DFT results

1. adsorbed TaHBr4 on Al-terminated Al3Ta(110): rev-vdW-DF2 d(Ta_ads–Al_surf), shortest 2.77 Å, nearest-neighbour distance from adsorbate Ta to surface Ta 2.87 Å, d(Br_ads–Al_surf), shortest 2.48 Å, d(H_ads–Al_surf), shortest 1.72 Å, longest intra-adsorbate Ta-Br bond length 2.85 Å, adsorbate Ta–H bond length 1.83 Å